Computed values

Calculations on a surface Mg atom (bonded to 5 O, and to O of the adsorbate; 0.1 Å above the adsorbate-free surface's top heavy atom) beside intact adsorbed AlMe2(OiPr) on clean (100)-oriented MgO surface (adsorption density 0.71 nm⁻²) with r2SCAN+rVV10 yield a min. Mg-O bond distance of 2.02 Å, a longest Mg–O bond length of 2.28 Å and a bond length between surface Mg and adsorbate O of 2.04 Å.